With PET-MAD-S 1.6 (machine-learned potential), we obtain for RaSnCl6 in R-3 a bulk modulus of 20 GPa.
Calculations on MnCaSi<sub>2</sub>O<sub>6</sub> in R-3 (uniaxially strained by -2% along [11-20]) with LDA yield a largest spin moment on one atom of 4.553 μB.